cyclo[C(CHCH3)CCHCHCH]* → cyclo[C(CCH3)CCHCHCH]* + H* on Ni/Si-terminated NiSi(111) | harmonic transition-state theory on rev-vdW-DF2 (remark: this method missed its lab check on barriers) | log10 of the forward rate constant in s⁻¹ (200 °C) 3.2 | log10 of the forward rate constant in s⁻¹ (300 °C) 5.2 | log10 of the forward rate constant in s⁻¹ (400 °C) 6.5 | log10 of the backward rate constant in s⁻¹ (300 °C, per site at unit coverages) 5.3
the transition state of the gas-phase protolysis TiF4 + CH3OH → Ti(CH3O)F3 + HF, singlet path | ωB97X-D3(BJ) | Ti-F distance (breaking bond) 2.10 Å | Ti-F Mayer bond order (breaking bond) 0.43 | H-O distance (breaking bond) 1.23 Å | H-O Mayer bond order (breaking bond) 0.41 | Ti-O distance (forming bond) 1.92 Å | Ti-O Mayer bond order (forming bond) 0.68